First-principles data

DFT (r2SCAN) predicts that an oxygen–scandium divacancy in C-type Sc₂O₃ (energetically preferred configuration in each charge state) (remark: the supercell may bias an open shell's anisotropy; not checked against measurements) has a minimum eigenvalue of the elastic dipole tensor P(q = -2), electron chemical potential at the VBM (positive for a defect that expands the host) of 4.5 eV, a middle eigenvalue of the elastic dipole tensor, charge state -2, EF at the valence band maximum (positive for lattice expansion) of 6.3 eV and a most positive principal value of the elastic dipole tensor for charge state -2, Fermi level pinned at the VBM (positive for an expansive defect) of 11.1 eV.
hybrid DFT (HSE06) predicts that Re on C's site in C (Fd-3m) (in its lowest form at each charge) has an algebraically smallest eigenvalue of Pij, the elastic dipole tensor, in the 0 charge state (positive if the crystal expands) of 39.9 eV, a median of the three elastic dipole tensor eigenvalues for the defect with charge 0 (positive when the crystal tends to expand) of 39.9 eV and a largest eigenvalue of the defect force-dipole tensor at charge 0 (positive when the defect expands the lattice) of 46.5 eV.
hybrid DFT (HSE06) predicts that magnesium at the aluminum position in theta-Al₂O₃ (energetically preferred configuration in each charge state) (remark: the supercell may bias an open shell's anisotropy; not checked against measurements) has a minimum eigenvalue of the elastic dipole tensor P(q = +1), electron chemical potential at the VBM (positive for a defect that expands the host) of 4.8 eV, a middle eigenvalue of the elastic dipole tensor, charge state +1, EF at the valence band maximum (positive for lattice expansion) of 11.0 eV and a most positive principal value of the elastic dipole tensor for charge state +1, Fermi level pinned at the VBM (positive for an expansive defect) of 13.0 eV.
DD-r2SCAN predicts that a divacancy (V2) in diamond cubic Si (Fd3̄m, #227) (energetically preferred configuration in each charge state) has a minimum eigenvalue of the elastic dipole tensor P(q = +1), electron chemical potential at the VBM (positive for a defect that expands the host) of -33.8 eV, a middle eigenvalue of the elastic dipole tensor, charge state +1, EF at the valence band maximum (positive for lattice expansion) of -8.4 eV and a most positive principal value of the elastic dipole tensor for charge state +1, Fermi level pinned at the VBM (positive for an expansive defect) of -0.2 eV.
DFT (r2SCAN) predicts that a titanium interstitial defect in monoclinic HfO₂ (lowest-energy structure on the migration pathway) (remark: not checked against measurements) has a minimum eigenvalue of the elastic dipole tensor P(q = +2), electron chemical potential at the VBM (positive for a defect that expands the host) of -1.3 eV, a middle eigenvalue of the elastic dipole tensor, charge state +2, EF at the valence band maximum (positive for lattice expansion) of 9.8 eV and a most positive principal value of the elastic dipole tensor for charge state +2, Fermi level pinned at the VBM (positive for an expansive defect) of 21.7 eV.
hybrid DFT (HSE06) gives an aluminum–nitrogen divacancy in 2H-AlN (energetically preferred configuration in each charge state) (remark: not checked against measurements) a minimum eigenvalue of the elastic dipole tensor P(q = -1), electron chemical potential at the VBM (positive for a defect that expands the host) of -2.2 eV, a middle eigenvalue of the elastic dipole tensor, charge state -1, EF at the valence band maximum (positive for lattice expansion) of 10.7 eV and a most positive principal value of the elastic dipole tensor for charge state -1, Fermi level pinned at the VBM (positive for an expansive defect) of 11.0 eV.
DFT (r2SCAN) predicts that a pair made of boron at the germanium position and a hydrogen interstitial defect in zinc-blende SiGe (ordered alloy, lowest-energy configuration for each charge state) (remark: the pair may not be bound; not checked against measurements) has a minimum eigenvalue of the elastic dipole tensor P(q = -2), electron chemical potential at the VBM (positive for a defect that expands the host) of -11.0 eV, a middle eigenvalue of the elastic dipole tensor, charge state -2, EF at the valence band maximum (positive for lattice expansion) of -9.9 eV and a most positive principal value of the elastic dipole tensor for charge state -2, Fermi level pinned at the VBM (positive for an expansive defect) of -9.8 eV.
DFT (r2SCAN) gives a pair made of carbon at the silicon position and an oxygen vacancy in quartz (SiO₂) (P3₂21, #154) (energetically preferred configuration in each charge state) (remark: the supercell may bias an open shell's anisotropy; depends on the cell's size; not checked against measurements) a minimum eigenvalue of the elastic dipole tensor P(q = -1), electron chemical potential at the VBM (positive for a defect that expands the host) of -15.3 eV, a middle eigenvalue of the elastic dipole tensor, charge state -1, EF at the valence band maximum (positive for lattice expansion) of -7.4 eV and a most positive principal value of the elastic dipole tensor for charge state -1, Fermi level pinned at the VBM (positive for an expansive defect) of 6.1 eV.
DD-r2SCAN gives a molybdenum interstitial defect in α-GaN (energetically preferred configuration in each charge state) (remark: not checked against measurements) a minimum eigenvalue of the elastic dipole tensor P(q = +1), electron chemical potential at the VBM (positive for a defect that expands the host) of 15.4 eV, a middle eigenvalue of the elastic dipole tensor, charge state +1, EF at the valence band maximum (positive for lattice expansion) of 26.4 eV and a most positive principal value of the elastic dipole tensor for charge state +1, Fermi level pinned at the VBM (positive for an expansive defect) of 26.4 eV.
HSEsol predicts that cobalt at the silicon position in 4H-SiC (energetically preferred configuration in each charge state) (remark: not checked against measurements) has an algebraically smallest eigenvalue of Pij, the elastic dipole tensor, in the 0 charge state (positive if the crystal expands) of -1.9 eV, a median of the three elastic dipole tensor eigenvalues for the defect with charge 0 (positive when the crystal tends to expand) of -1.9 eV and a largest eigenvalue of the defect force-dipole tensor at charge 0 (positive when the defect expands the lattice) of 7.5 eV.
DFT (r2SCAN) gives a pair made of tin at the gallium position and an oxygen vacancy in InGaZnO₄ (P2/m, #10) (cation-ordered supercell, global-minimum configuration found per charge state) (remark: not checked against measurements) a minimum eigenvalue of the elastic dipole tensor P(q = +1), electron chemical potential at the VBM (positive for a defect that expands the host) of -0.1 eV, a middle eigenvalue of the elastic dipole tensor, charge state +1, EF at the valence band maximum (positive for lattice expansion) of 0.6 eV and a most positive principal value of the elastic dipole tensor for charge state +1, Fermi level pinned at the VBM (positive for an expansive defect) of 10.2 eV.
hybrid DFT (HSE06) predicts that Re on Zr's site in monoclinic ZrO2 (P21/c) (in its lowest form at each charge) (remark: the supercell may bias an open shell's anisotropy; not checked against measurements) has an algebraically smallest eigenvalue of Pij, the elastic dipole tensor, in the 0 charge state (positive if the crystal expands) of -8.3 eV, a median of the three elastic dipole tensor eigenvalues for the defect with charge 0 (positive when the crystal tends to expand) of -1.1 eV and a largest eigenvalue of the defect force-dipole tensor at charge 0 (positive when the defect expands the lattice) of 3.5 eV.